Formula  Space group  Method  Remark  Result
SbSn  No. 53  GGA-PBE  doubtful: the k-mesh, or the interpolation on it, may be too coarse  density of states within about 0.2 eV of the Fermi level 0.504 states/eV per atom
Ag₂AlGaSe₄  No. 82  GGA-PBEsol  -  elastic constant C13 53.18 GPa; elastic constant C33 71.90 GPa; elastic constant C44 23.05 GPa; Poisson's ratio (Hill average) 0.364; longitudinal speed of sound in a polycrystal 3.988 km/s; transverse speed of sound in a polycrystal 1.843 km/s